{"compound": "methyl-terminated amorphous SiO2 with residual OH (2.8 Si-CH3 and 1.4 OH per nm²), a model of SiOCH", "system": "reaction OctSH → C8H17S* + H* (by S-H scission, opening one of the surface's Si-O bonds; OctSH = 1-octanethiol), at a gas pressure of 10 Pa, in a 2.90 nm² simulation cell", "method": "transition-state theory on HSE06-D3(BJ)//r2SCAN+rVV10", "remark": "r2SCAN+rVV10 missed its lab check on sticking probabilities; one patch of a glass that a learned potential made; the product can fall back, so it assumes a further step that takes 1 s; the slab may have a lower form", "log10 of the net rate per site in s⁻¹, ignoring competing reactions (150 °C)": -8.3, "log10 of the net rate per site in s⁻¹, ignoring competing reactions (250 °C)": -9.6, "log10 of the net rate per site in s⁻¹, ignoring competing reactions (350 °C)": -10.5, "log10 of the net rate per site in s⁻¹, ignoring competing reactions (450 °C)": -11.2}